DFT results

Within B2GP-PLYP-D3(BJ)//ωB97X-D3(BJ), the loss of Cl⁻ from TiCl2I on gas-phase electron attachment to leave neutral TiClI (remark: not checked against measurements) is found to have a thermochemical threshold energy at 0 K of 0.93 eV. Within HSE06, the (-301) twin boundary in monoclinic HfO2 (remark: not checked against measurements; a lower structure may exist) is found to have a work of separation of 2.49 J/m². an isolated GaN(0001) slab of 4 cation planes built from the P6_3mc wurtzite phase (2×2 cell, with 1 × (N³⁻ added on the positive face and N³⁻ taken off on the negative face) per 35 Å² cell) was studied in r2SCAN+rVV10 (remark: not checked against measurements), where its change from the bulk in the spacing between cation layers 1 and 2 (counted from the polarization's positive face) equals 0.5 %, its change from the bulk in the spacing between cation layers 2 and 3 (counted from the polarization's positive face) equals 0.0 % and its change from the bulk in the spacing between cation layers 3 and 4 (counted from the polarization's positive face) equals -0.2 %. Within B2GP-PLYP-D3(BJ)//ωB97X-D3(BJ), gaseous C2F5Cl (name: chloropentafluoroethane) is found to have a vertical ionization energy of 12.92 eV and an adiabatic ionization energy of 11.94 eV. Within PBE0-D3(BJ), gaseous CH2 is found to have a C-H distance (centre to ligand) of 1.078 Å, an intrinsic atomic orbital charge on the central C of -0.41 e and a Bader charge on the central C of -0.19 e. The etch reaction NiCl2(s) + H2(g) → NiHCl(g) + HCl(g) of bulk NiCl2 (R-3m) was studied in ωB97M-V//r2SCAN+rVV10 (remark: only r2SCAN+rVV10 has a lab check's verdict), where its overall reaction energy per atom removed equals 4.03 eV. Within HSE06-D3(BJ)//r2SCAN+rVV10, the reaction WCl5 → WCl4* + Cl* (with one of the surface's O pulled off it and onto the W, so that the unit has no bond to the surface) on Cu2O(100) with 5.6 bridging OH per nm² (a model of copper's native oxide) (1.43 nm² cell) (remark: r2SCAN+rVV10 missed its lab check on barriers; a lower path may exist) is found to have a transition-state energy (relative to the separated reactants) of -1.68 eV. a single Mo adatom on the W_0.75Zn_0.25 top layer of W(110) was studied in r2SCAN+rVV10 (remark: not checked against measurements; the added element's arrangement is assumed), where its hopping diffusion barrier in the easiest direction equals 1.589 eV. Within PBEsol, CaPd5 (P6/mmm) (remark: not checked against measurements) is found to have a squared Drude plasma energy (along a) of 21.7 eV² and a squared Drude plasma energy (along c) of 33.7 eV². Within r2SCAN+rVV10, the reaction Ru(tmm)(CO)3 → Ru(tmm)(CO)2* + CO* (Ru(tmm)(CO)3 = tricarbonyl(trimethylenemethane)ruthenium) at a full inhibitor layer of benzenethiol (bound by PhSH → C6H5S* + ½ H2; 2.8 per nm²), less one molecule per cell, on TiN (100), bare (1.78 nm² surface unit cell) (remark: not checked against measurements) is found to have a reaction energy (from the separated reactants to the adsorbed products) of -0.85 eV. Within DD-PBE0 on HSE06 geometries, N on O's site next to interstitial Cu in alpha-quartz SiO2 (P3221) (charge -1, spin 1/2, about C1 symmetry, nucleus: O with 2 Si at 1.59 to 1.65 Å, 3.7 Å from the atom with the most spin) (remark: this charge is never the stable one) is found to have an isotropic ¹⁷O hyperfine coupling a of -8.80 MHz, an axial ¹⁷O hyperfine coupling b (A∥ = a + 2b) of -1.37 MHz, a quadrupole coupling eQVzz/h of ¹⁷O of -5.59 MHz and a net spin on the atom (in its Voronoi cell) of 0.008 electrons. The reaction GeH2(g) + Cl* → GeH2Cl* (insertion in a surface bond) at a surface Ge atom next to Si on chlorine-covered silicon (001) 2×1 surface (surface cell area 2.36 nm²) was studied in r2SCAN+rVV10, where its length of the new Ge-Ge bond in the product equals 2.42 Å and its length of the new Ge-Cl bond in the product equals 2.16 Å. Within CCSD(T)//ωB97X-D3(BJ), the loss of H⁻ from SbH2(NCO) on gas-phase electron attachment to leave neutral SbH(NCO) (remark: not checked against measurements) is found to have a thermochemical threshold energy at 0 K of 1.99 eV. Interstitial Re in diamond cubic Si (Fd-3m) (charge -1, spin 1, about Td symmetry) was studied in HSE06 (remark: sensitive to the k-mesh), where its net spin on all the Re atoms equals 0.60 electrons and its net spin on all the Si atoms equals 1.40 electrons. Within PBE0-D3(BJ), the gas-phase reaction RuCp(dmpd) → Ru(dmpd) + Cp (dmpd: 2,4-dimethylpentadienyl) (remark: not checked against measurements) is found to have a bond dissociation enthalpy at 298 K of 515.9 kJ/mol and a reaction entropy at 298 K and 1 bar of 227 J/(mol K). The reaction O-H* + HfCl4 → O-HfCl3* + HCl at a full inhibitor layer of bis(dimethylamino)dimethylsilane (bound by SiMe2(NMe2)2 + H* → SiC4H12N* + C2H7N; 2.0 per nm²), less one molecule per cell, on β-Si3N4(0001) with 6.0 OH and 6.0 NH per nm² (1.50 nm² cell, gas at 10 Pa) was studied in transition-state theory on ωB97M-V//r2SCAN+rVV10 (remark: not checked against measurements; from a constrained structure, not a true saddle; the slab has a lower form; with estimated vibrations), where its Arrhenius activation energy of the reaction from the adsorbed state (250 °C) equals 1.56 eV, its log10 of the rate constant of the reaction from the adsorbed state in s⁻¹ (250 °C) equals -1.9 and its log10 of the reaction probability per collision (250 °C) equals -3.1.